When LuTi₂Ir₂ (space group I4/mmm, tetragonal) is calculated with HSE06 (remark: doubtful: it includes the strain energy of another functional's geometry), the energy of formation is -0.93 eV/atom.

When FeCo2Ni2 (space group P4/m) (1 + 1 superlattice) is calculated with GGA-PBEsol, the energy of formation is -0.01 eV/atom.

We ran r²SCAN on Al2NbVO8 (space group Pmma) (2 + 2 superlattice) and found that its energy of formation is -2.84 eV/atom.

When RbTlF₂ (space group Amm2, orthorhombic) (superlattice, 3/3 stacking) is calculated with r2SCAN+rVV10, the energy of formation is -2.36 eV/atom.

We ran MACE-MPA-0 (machine-learned potential) on MoCoIr₂ (space group P4/mmm, tetragonal) and found that its energy of formation is -0.15 eV/atom.

When HfZrGe₄ (space group Amm2, orthorhombic) (superlattice, 1/1 stacking) is calculated with BLYP (remark: doubtful: it includes the strain energy of another functional's geometry), the energy of formation is -0.30 eV/atom.

When PdPtIn3Ga (space group Pma2) (2 + 2 superlattice) is calculated with r²SCAN, the energy of formation is -0.50 eV/atom.

When Sc₂Co₃Ir₃B₄ (space group P6/mmm, hexagonal) (superlattice, 2/2 stacking) is calculated with GGA-PBEsol, the energy of formation is -0.55 eV/atom.

We ran MS2 on VRu2Zn (space group Fm-3m) (remark: doubtful: it includes the strain energy of another functional's geometry) and found that its energy of formation is -0.30 eV/atom.

When K₂RuI₆ (space group Fm-3m, cubic) is calculated with r²SCAN (remark: doubtful: it includes the strain energy of another functional's geometry), the energy of formation is -0.94 eV/atom.

When Hf₂Zr₄Pt₃Rh₃ (space group Pmmm, orthorhombic) (superlattice, 1/1 stacking) is calculated with GGA-PBEsol, the energy of formation is -0.97 eV/atom.

When lutetium monoselenide (LuSe) (space group P6₃/mmc, hexagonal) is calculated with PET-MAD-S 1.6 (machine-learned potential), the energy of formation is -1.81 eV/atom.

We ran WC on CsSrSb (space group P4/nmm, tetragonal) (remark: doubtful: it includes the strain energy of another functional's geometry) and found that its energy of formation is -0.81 eV/atom.

We ran LAK on TaNbAs₄ (space group P2/c, monoclinic) (superlattice, 2/2 stacking) and found that its energy of formation is -0.47 eV/atom.

We ran RPA@r2SCAN on ZrTaV4 (space group F-43m) (1 + 1 superlattice) (remark: doubtful: it includes the strain energy of another functional's geometry) and found that its energy of formation is 0.00 eV/atom.

When CsRbH₂Te₂ (space group Pm, monoclinic) (superlattice, 1/1 stacking) is calculated with SevenNet-0 (machine-learned potential), the energy of formation is -0.53 eV/atom.